Computed values

At the r2SCAN+rVV10//rev-vdW-DF2 level, the reaction Mo(NH)(PF3)* → MoN(PF3)* + H* on Mo/N-terminated β-Mo2N(001) (remark: the same calculation in rev-vdW-DF2 missed its lab check) shows an ETS − EIS, with the adsorbed reactant as initial state of 1.48 eV. At the HSE06 on r2SCAN geometries level, an O atom (bonded to 3 Ga at 1.89 to 1.98 Å) in a-GaZnO (Ga:Zn = 5:1) (defect-free, quenched sample 7) (remark: such values missed their lab check; a learned potential made the glass) shows a C_Q(¹⁷O) of 3.62 MHz. According to r2SCAN+rVV10 on rescaled r2SCAN geometries, the point defect Heᵢ in Pd in Fm3̄m (another low site, He next to 3 Pd, 1.42 Å from the nearest ideal Pd site) (remark: not checked against measurements; run without spin, though r2SCAN would give the crystal moments) has a ΔE without ZPE vs. the lowest-energy r2SCAN site (He next to 6 Pd) of 0.13 eV. According to rev-vdW-DF2, the reaction Al(CH3CH(CH2)CH3)2(CH3O)* → Al(CH3CH(CH2)CH3)(CH3O)* + CH3CH(CH2)CH3* on Al-terminated D023-ZrAl3(110) (remark: this method missed its lab check; no saddle, as the path falls straight to the products; the top lies below the separated reactants or products) has an Ea along the proposed path (from the adsorbed reactant) of -0.05 eV and an E_max(proposed path) − E(gas-phase reactant) of -2.25 eV. According to harmonic transition-state theory on RPBE//rev-vdW-DF2, the reaction SiH3N(CH3)2* → N(CH3)2* + SiH3* on Si-terminated tetragonal MoSi2(112) precovered with 3.6 (Cp) per nm² (1.65 nm² cell) (remark: the layer rearranges into a higher form than its reference, and a lower one may exist; the search may have missed a lower arrangement of the layer; may be too fast, as any rise to the separated fragments isn't counted; the reactant is unbound in this method, so this means little) has a log10 of the rate constant of the forward reaction in s⁻¹ at 200 °C of -16.4, a log10 of the rate constant of the forward reaction in s⁻¹ at 300 °C of -11.8 and a log10 of the rate constant of the forward reaction in s⁻¹ at 400 °C of -8.5. At the r2SCAN level, a Zn atom (bonded to 5 O; 2.91 Å from the defect) at interstitial H (charge +1; as a hydroxyl; nearest metals In at 2.5 Å, Ga at 2.6 Å, Zn at 2.6 Å, In at 2.6 Å and In at 2.7 Å) in amorphous oxide with a metal composition of In:Ga:Zn = 3:1:1 (remark: such values missed their lab check; a learned potential made the glass; the sign means little, as η is near 1) shows a ⁶⁷Zn quadrupolar coupling constant C_Q of 10.1 MHz and a quadrupolar asymmetry of 0.99. According to LAK on r2SCAN geometries, an O atom (bonded to 4 Zn; 2.88 Å from the defect) at interstitial H (charge +1; as a hydroxyl; nearest metals Zn at 2.4 Å, Zn at 2.4 Å, Zn at 2.6 Å, In at 2.6 Å and In at 2.9 Å) in a-InZnO (In:Zn = 1:3) (remark: such values missed their lab check; a learned potential made the glass) has a C_Q(¹⁷O) of 2.59 MHz. According to r2SCAN, an O atom (bonded to 1 In, 1 Ga and 1 Zn; 2.85 Å from the defect) at an O vacancy (charge 0; the missing O was bonded to 1 In and 2 Ga; nearest metals Ga at 1.5 Å, Ga at 1.6 Å, In at 2.3 Å, Zn at 2.9 Å and Zn at 2.9 Å) in amorphous oxide with a metal composition of In:Ga:Zn = 1:2:1 (remark: such values missed their lab check; a learned potential made the glass; the sign means little, as η is near 1) has a C_Q(¹⁷O) of 4.55 MHz and a quadrupolar asymmetry of 0.95. According to ωB97M-V/SMD//B3LYP-D4, the aqueous cleavage of the Si-P bond of Si(OH)3-PH2 (a cluster model of phosphorus-doped silicon) by water (3 further explicit waters, in pure water, associative path) (remark: this method missed its lab check) has an electronic complexation energy (reactant complex minus separated reactants) of -41.4 kJ/mol, an electronic energy of TS1 (Si–O bond formation) relative to the isolated reactants of -0.8 kJ/mol, an electronic energy of adduct IM1 with respect to the separated reactants of 0.1 kJ/mol, an electronic energy of the second transition state (Si–P bond breaking with hydrogen transfer) with respect to the isolated reactants of 27.5 kJ/mol, a ΔE_elec of INT2 (bond broken, new group on the center) vs. separated reactants of 16.3 kJ/mol and an electronic energy change from the separated reactants to transition state 3 (hydrogen transfer) of 21.3 kJ/mol. At the optB88-vdW//rev-vdW-DF2 level, AlI₂* → AlI* + I* on η2-CuAl(001) (Al/Cu-terminated, axis convention b < c < a) (remark: the same calculation in rev-vdW-DF2 missed its lab check) shows an ETS − EIS, with the adsorbed reactant as initial state of 0.05 eV. At the LAK with a full core hole on r2SCAN geometries level, an O atom (of a hydroxyl; neighbours In at 2.18 Å (which has 5 O), In at 2.30 Å (5 O), In at 2.35 Å (6 O); H at 0.977 Å; 0.98 Å from the defect) at interstitial H (charge +1; as a hydroxyl; nearest metals In at 2.6 Å, In at 2.6 Å, In at 2.7 Å, Ga at 2.8 Å and Ga at 2.8 Å) in amorphous InGaZnO4 of low density (5.53 g/cm³) (remark: such values missed their lab check; a learned potential made the glass; includes a lasting rearrangement of the glass) shows a shift in the O K-edge absorption threshold with respect to the same atom without the defect of 2.10 eV and an E_centroid(with defect) − E_centroid(without defect) for the same atom's O K-edge absorption of 0.94 eV. At the r2SCAN level, O interstitial close to the Si(001)/HfO₂ interface (0.7 Å into the Si from interface 1, the upper (001) face of Si against HfO2, bonded to 2 Hf + 1 Si at charge 0, bonded to 3 Hf at charge -2, Fermi level at the VBM of Si, against O2 molecules) (remark: one site in one model; includes a wider rearrangement of the stack; not converged with the cell's size; its depth differs with its charge; not checked against measurements) shows a formation energy (q = -2) of -1.76 eV. At the HSE06 level, the point defect N_B in BN in F4̄3m (charge +1, spin 1/2, about C3v symmetry, nucleus: N with 4 B at 1.55 to 1.57 Å, 2.4 Å from the atom with the most spin, mean of 3 alike) shows an isotropic ¹⁴N hfcc of 6.17 MHz, a ¹⁴N anisotropic hyperfine constant b (A∥ = a + 2b) of 1.43 MHz, an e²Qq/h (¹⁴N) of -0.17 MHz, a η_EFG of 0.23, a spin-up minus spin-down electron count in the atom's Voronoi cell of 0.022 electrons and a spin-up minus spin-down s occupation in the atom's PAW sphere of 0.002 electrons. At the DD-RSH-CAM level, the point defect Sb_P in ordered In₀.₂₅Al₀.₇₅P in P4̄3m (an ordered alloy) shows a zero-phonon energy for electron capture at a centre of charge +1 of 2.37 eV, a lattice reorganization energy λ (e⁻ capture, initial q = +1) of 0.29 eV, an avg. phonon energy (e⁻ capture at q = +1) of 30 meV, a lower bound on the electron–phonon coupling strength (Huang–Rhys S) for electron capture at defect charge +1 of 9.7, a classical electron capture barrier ΔEb (initial charge +1) of 3.71 eV and a luminescence band maximum for radiative capture of an electron by the defect with charge +1 of 2.08 eV. According to HISS, the point defect Na_Al in wurtzite AlN in P6₃mc (net spin 3 μB at charge +1 and 2 μB at charge 0) (remark: the spin is unsure; such values missed their lab check) has a full width at half maximum of the emission band at 0 K for electron capture at charge +1 of 0.55 eV. At the r2SCAN level, Ti-site Ta at the (131) twin boundary in the C54 phase of TiSi₂ (one solute atom per 0.73 nm², with a the shortest axis and c the longest) (remark: not checked against measurements) shows a segregation energy at the most stable site, relative to a substitutional site in bulk TiSi₂ (negative = favorable segregation) of 0.07 eV.